Formula  Space group  Theory  Effective mass of electrons [m₀]
HgMgSeTe  Pmn21  r2SCAN  0.11